Computed values

| crystal | space group | case | experiment | functional | result |
|---|---|---|---|---|---|
| SrHfPt | P4/nmm | - | - | HSE | minimum optical phonon frequency ω_min at the Γ point (imaginary modes negative) 64.29 cm-1 |
| B1 titanium(IV) carbide | - | ε_[110] = +0.5%, uniaxial | - | MEAM (force field) | minimum optical phonon frequency ω_min at the Γ point (imaginary modes negative) 691.2 cm-1 |
| herzenbergite (stannous sulfide) | - | (010) in-plane biaxial strain of -2.4% | unstrained SnS (Pnma): thermal conductivity = 3.03 W/(m K) (single crystal, 298 K, lattice part, before Se alloying) | PET-OMat-S (machine-learned potential) | minimum optical phonon frequency ω_min at the Γ point (imaginary modes negative) 33.97 cm-1; average lattice thermal conductivity at 300 K 1.651 W m⁻¹ K⁻¹; κl,avg (300 K, no isotope scattering) 1.670 W m⁻¹ K⁻¹ |
| Bi₃FeO | Pm3̄m | at the lattice parameters of Bi₃GaO | - | GGA-PBEsol | minimum optical phonon frequency ω_min at the Γ point (imaginary modes negative) -87.66 cm-1 |